With GGA-PBEsol, we obtain for CSi7 [R3] a cell length a of 8.759 Å and a unit-cell parameter c of 5.636 Å. With GGA-PBEsol, we obtain for a neutral S vacancy in AuCrS2 [R-3m] (32-atom cell) an average displacement of first-nearest-neighbor atoms away from the defect site of -0.467 Å and a maximum host-atom displacement of 1.826 Å. With GGA-PBE, we obtain for a neutral Br interstitial in KO3Br [R3m] (45-atom cell) a theoretical largest Eg near the Fermi energy of 2.879 eV and a theoretical energy of the lowest unoccupied state relative to the highest occupied state of 0.800 eV. With GGA-PBE, we obtain for Ga3InN4 [Cm] a min. internuclear distance of 1.940 Å. With GGA-PBEsol, we obtain for the rhombohedral In2Ga3P5 (11-20) surface [R3m, #160] (film thickness 7.9 Å) an E_vac − E_VBM of 5.33 eV. With PET-MAD-S 1.6 (machine-learned potential), we obtain for monoclinic VTiSi4 [C2/m, #12] a B0 of 144 GPa. Calculations on the orthorhombic ZrNiSi2 (100) surface [Pmn2_1, #31] (film thickness 7.7 Å) with GGA-PBEsol yield an E_vac − EF of 4.07 eV. In experiments on SiO2 (P3121), the static permittivity is 4.68 (quartz, single crystal). With GGA-PBE, we obtain for alpha-quartz silicon dioxide [P3_121, #152] a static k value of 4.6. Calculations on O substituting for N (O_N) (next to 4 Al) in trigonal GaAlN2 [P3m1, #156] (x_O = 25%) with DFT-LDA (remark: doubtful) yield a total magnetic moment per cell of 0.293 Bohr magnetons and a maximum spin magnetic moment on a single atom of 0.045 Bohr magnetons. Calculations on trigonal PtAsBr [P3m1, #156] with PBE+D3(BJ) yield a Hill-averaged shear modulus GH of 18.18 GPa, an E_Hill of 46.98 GPa, a C11 of 104.2 GPa, a C12 of 39.43 GPa, a C13 of 27.28 GPa and a C33 of 28.23 GPa. With PBE+D3(BJ), we obtain for a neutral Ge-on-Sn antisite (site 2 of 2) in Sn3GeO8 [Immm] (24-atom cell, from the pure elements) (remark: doubtful: it includes the strain energy of another functional's geometry) a formation energy of 0.54 eV. Calculations on orthorhombic PtSi [Pnma] with GGA-PBE yield an average DOS within approximately ±0.4 eV of the Fermi level of 0.255 states/eV per atom. With HSE06@PBE, we obtain for the cubic calcium hydride fluoride (110) surface [F-43m, #216] (film thickness 7.7 Å) a theoretical direct band gap of 5.277 eV. As measured, CsH2PO4 (P21/m) has a refractive index of 1.524 (at 589 nm, greatest principal value, optical microscopy). With r²SCAN+D3(BJ), we obtain for monoclinic CDP [P2_1/m, #11] a mean electronic dielectric constant ε∞ of 2.337 and a directionally averaged long-wavelength refractive index of 1.529. Calculations on Zn3CdSe4 [P-43m] with Stillinger-Weber (force field) yield a volume of 23.9 Å^3/atom. With PBE+D3(BJ), we obtain for Sb substituting for Nb in NbMoS4 [P-6m2] (under +3% of biaxial strain in the (0001) plane, 1 in 4) an average DOS within approximately ±0.4 eV of the Fermi level of 0.237 states/eV per atom.